First-principles data

PBEsol on HSE06 geometries run on wurtzite AlN, substitutional Os impurity at the Al site (OsAl), charge -2, spin 3/2, about C3v symmetry, nucleus: Al with 4 N at 1.82 to 1.93 Å, 2.84 Å from the atom with the most spin, mean of 3 alike (remark: the isotropic part lacks core polarization) finished: isotropic hyperfine parameter a for ²⁷Al = 5.12 MHz, ²⁷Al anisotropic hyperfine constant b (A∥ = a + 2b) = 0.59 MHz
DD-PBE0 on HSE06 geometries run on α-Al2O3, pair made of a substitutional Ca impurity at the Al site and a substitutional C impurity at the O site (CaAl–CO), charge 0, spin 1/2, about C1 symmetry, nucleus: Al with 5 O at 1.85 to 1.99 Å and 1 C at 2.14 Å, 2.14 Å from the atom with the most spin (remark: this charge is never the stable one; the isotropic part lacks core polarization) finished: isotropic hyperfine parameter a for ²⁷Al = 63.9 MHz, ²⁷Al anisotropic hyperfine constant b (A∥ = a + 2b) = 7.95 MHz